First-principles data

| Crystal | Symmetry | Theory | n-type DOS effective mass [m₀] | N$_{c}$ at 300 K [cm⁻³] | E$_{CB2}$ − E$_{CB1}$ [eV] | Hole effective mass m$_{p}$* [m₀] | Hole density-of-states effective mass [m₀] | N$_{v}$ at 300 K [cm⁻³] |
|---|---|---|---|---|---|---|---|---|
| Fr$_{2}$PtH$_{4}$ | I4/mmm | r2SCAN+rVV10 | 0.83 | 1.9e+19 | 1.24 | 6.0 | 11 | 8.6e+20 |